Computed values

MgFeAlO<sub>4</sub> (space group Imma) by HSE (remark: not the ground state) → max. atomic spin moment m<sub>s</sub> 4.005 Bohr magnetons
Bi<sub>2</sub>Se<sub>3</sub>O<sub>10</sub> (space group C2/c), P<sub>Se</sub> defect (3-fold site), substituted fraction x = 1/6 by HSE → unit-cell edge length a 15.96 Å, b-axis lattice constant 8.072 Å, c 8.176 Å, doped-site bond distance d<sub>avg</sub>, averaged over the 3 nearest neighbours 1.542 Å, change in average atomic volume 4.817 %
delta-Al3Ni2 (space group P-3m1), Pt substituting for Ni, 1 in 12 by PBEsol+DMFT → largest persistent d-electron local moment in the paramagnet 0.030 Bohr magnetons, largest instantaneous d-shell moment m<sub>inst</sub> 0.944 Bohr magnetons
Cd<sub>2</sub>ZnO<sub>3</sub> (space group Imm2) by HSE → unit-cell edge length a 3.438 Å, b-axis lattice constant 10.43 Å, c 4.922 Å
La<sub>3</sub>Co<sub>2</sub>In<sub>4</sub> (space group P3), V<sub>La</sub><sup>×</sup> defect, 27-atom supercell, referenced to the pure elements by DFT-LDA (remark: doubtful: it includes the strain energy of another functional's geometry) → ΔE<sub>f</sub> 3.0 eV
FrRb<sub>2</sub>Au<sub>3</sub>Bi<sub>2</sub> (space group R-3m), Ge<sub>Bi</sub> defect, substituted fraction x = 1/8 by HSE → M<sub>tot</sub> per cell 1 Bohr magnetons, max. atomic spin moment m<sub>s</sub> 0.193 Bohr magnetons
Ti<sub>2</sub>Pt<sub>2</sub>CoCu<sub>3</sub> (space group Pm) by GGA-PBEsol → ΔH<sub>f</sub> -0.5 eV per atom
HgZn3SSe3 (space group Cm) by PET-MAD-S 1.6 (machine-learned potential) → volume 23 Å³/atom
BaSr<sub>2</sub>O<sub>3</sub> (space group Immm) by HSE → unit-cell edge length a 3.721 Å, b-axis lattice constant 5.293 Å, c 11.25 Å
Y<sub>2</sub>ZrN<sub>3</sub> (space group I4/mmm), V<sub>Zr</sub><sup>×</sup> defect, 30 atoms/cell by GGA-PBEsol → near-Fermi-level density of states (DOS, window half-width ≈ 0.4 eV) 0.109 states/eV per atom
CaAg<sub>2</sub>Se<sub>2</sub> (space group P-3m1) by HSE → theoretical maximum bandgap in the neighbourhood of the Fermi energy 1.519 eV, theoretical gap between the highest occupied and lowest unoccupied levels 1.519 eV
Cs<sub>2</sub>Rh<sub>2</sub>NiS<sub>4</sub>, film, in (110) orientation,, thickness t ≈ 8 Å (ordered-cell indices) by r²SCAN → near-Fermi-level density of states (DOS, window half-width ≈ 0.2 eV) 0.592 states/eV per atom, spin polarization around the Fermi energy 17.55 %, max. atomic spin moment m<sub>s</sub> 0.503 Bohr magnetons
BaIrSbO<sub>6</sub> (space group P312), V<sub>O</sub><sup>×</sup> defect, 27-atom supercell, referenced to the pure elements by r²SCAN → ΔE<sub>f</sub> 3.2 eV
Ba<sub>3</sub>SrTa<sub>2</sub>O<sub>9</sub> (space group P-3m1), Ir<sub>Ta</sub> defect, substituted fraction x = 1/4 by LC-ωPBE (remark: doubtful) → theoretical maximum bandgap in the neighbourhood of the Fermi energy 6.808 eV, theoretical gap between the highest occupied and lowest unoccupied levels 6.808 eV
IrRh<sub>4</sub>Cu<sub>2</sub> (space group Imm2) by r²SCAN → ρ 13.07 g cm⁻³, average nearest-neighbor distance ⟨d<sub>NN</sub>⟩ 2.624 Å, unit-cell edge length a 2.687 Å, b-axis lattice constant 3.740 Å, c 18.48 Å, mean separation ⟨d⟩ between rhodium and its 12 closest neighbors 2.659 Å
InGa<sub>3</sub>Te<sub>2</sub>Se<sub>2</sub> (space group Cm) by MS0 → reciprocal of the direction-averaged inverse hole effective mass 0.308 m0
Ca<sub>3</sub>W<sub>2</sub>N<sub>6</sub>(101) surface (space group I4/mmm), film 3.8 angstroms in thickness by HSE → theoretical E<sub>g</sub>^dir 3.160 eV
HfTa<sub>4</sub>Nb<sub>2</sub>C<sub>7</sub> (space group C2/m), V<sub>C</sub><sup>×</sup> defect (next to 2 Hf, 1 Nb and 3 Ta), 28 atoms/cell by r²SCAN → mean outward relaxation of the nearest neighbours around the defect 0.069 Å, largest displacement of a host atom 0.092 Å
Mg<sub>3</sub>Sc<sub>3</sub>Pd<sub>2</sub>Au, film, in (10-10) orientation,, about 12 Å thick, orientation given in the ordered crystal's axes, with cadmium in place of the outermost magnesium by HSE → near-Fermi-level density of states (DOS, window half-width ≈ 0.2 eV) 0.707 states/eV per atom
NpOS (space group P4/nmm) by TM (remark: doubtful) → theoretical energy gap 0.0 eV
In<sub>6</sub>P<sub>4</sub>SbAs (space group C222) by SevenNet-0 (machine-learned potential) → ΔH<sub>f</sub> -0.2 eV per atom
UFe3B2 (space group P6/mmm), neutral U vacancy, 36-atom cell by r²SCAN (remark: doubtful) → spin polarization around the Fermi energy -44.98 %, M<sub>tot</sub> per cell 1.968 Bohr magnetons, max. atomic spin moment m<sub>s</sub> 1.993 Bohr magnetons
GaAl<sub>3</sub>P<sub>2</sub>As<sub>2</sub> (space group R3m), V<sub>P</sub><sup>×</sup> defect (next to 3 Al and 1 Ga), 32 atoms/cell by HSE → theoretical maximum bandgap in the neighbourhood of the Fermi energy 0.974 eV, theoretical gap between the highest occupied and lowest unoccupied levels 0.000 eV
Cs<sub>2</sub>KIrF<sub>6</sub>(110) surface (space group Fm-3m), film 12.8 angstroms in thickness by HISS → ionisation energy 5.8 eV